DFT results

| Compound | Symmetry | System | Functional | Remark | Result |
|---|---|---|---|---|---|
| LiNbOsSi | F-43m, cubic | - | MACE-MPA-0+D3(BJ) (machine-learned potential) | - | polycrystalline P-wave velocity 6.133 km/s; transverse elastic wave velocity in the polycrystal 2.964 km/s; Θ_D (elastic) 416.2 K |
| Ti3Nb2Cu | P4/mmm, tetragonal | - | HSE06 | doubtful: it includes the strain energy of another functional's geometry | E_form 0.10 eV atom⁻¹ |
| Ga2Al4N3As3 | Cm, monoclinic | +1.6% uniaxial strain along [100] | HISS | doubtful: this method may have relaxed the cell to another structure than the given one | calculated band gap 1.19 eV |
| ordered Sn0.5Ge0.5C | Cmmm, orthorhombic | - | HISS | - | calculated band gap 2.90 eV |